DFT results

Crystal, Space group, Case, Theory, Volume [Å³/atom]
In3GaZn2O8, "R-3m, #166", +1.2% biaxial strain in the (0001) plane, r2SCAN, 12.4